DFT results

With r2SCAN+rVV10 with HSE06 band edges, we obtain for a missing Se atom in tetragonal CaGa2Se4 (I422) (in the growth environment that most promotes this defect) (remark: further charges may be stable) a defect formation energy at mid-gap of 1.92 eV.
With r2SCAN+rVV10 with HSE06 band edges, we obtain for an interstitial Li atom in alpha-V2O5 (Pmmn) (in the growth environment that most promotes this defect) (remark: further charges may be stable) a defect formation energy at mid-gap of -0.60 eV.